Calculated properties

When HgIn$_{3}$Sb$_{3}$Te [#160] is calculated with r2SCAN+rVV10, the net moment is 0.00 μB per atom.
We ran r²SCAN on Ni3Cd2S2 [R-3m] and found that its net moment is 0.00 μB per atom.
When Mg4Pt3Sb4 [I-42m] is calculated with r²SCAN, the net moment is 0.00 μB per atom.
We ran PBEsol on cristobalite-type BAsO$_{4}$ and found that its net moment is 0.00 μB per atom.
When SrB12H12 [P31c] is calculated with r²SCAN, the net moment is 0.00 μB per atom.
We ran r²SCAN on ReGaAl2 [P42/mnm] and found that its net moment is 0.00 μB per atom.
We ran r²SCAN on Ni$_{3}$Al$_{2}$Si$_{4}$ [#164] and found that its net moment is 0.00 μB per atom.
When Ba$_{3}$Nb$_{16}$O$_{23}$ [#65] is calculated with r²SCAN, the net moment is 0.00 μB per atom.
When K2LuScS4 [P2/m] is calculated with HSE06, the net moment is 0.00 μB per atom.
When HfTa$_{2}$C$_{2}$ [#166] is calculated with r²SCAN, the net moment is 0.00 μB per atom.
We ran PBEsol on Rh$_{3}$BeH [#123] and found that its net moment is 0.00 μB per atom.
We ran r²SCAN on Li$_{7}$CaGe$_{2}$ [#166] and found that its net moment is 0.12 μB per atom.